Simulation summary

lead gallium oxide (PbGa$_2$O$_5$) (space group Cmcm, orthorhombic), (100) slab; r²SCAN; surface energy 0.93 J/m²
ordered Hf$_{0.5}$Zr$_{1.5}$C (space group R$\bar{3}$m, rhombohedral), (01$\bar{1}$2) slab; r²SCAN; surface energy 1.83 J/m²
HfZn$_2$Al intermetallic (space group P4/mmm, tetragonal), (211) slab; GGA-PBEsol; surface energy 2.05 J/m²
rubidium lithium iron fluoride (Rb$_2$LiFeF$_6$) (space group Fm$\bar{3}$m, cubic), (111) slab; r²SCAN+U (remark: may be polar); surface energy 0.69 J/m²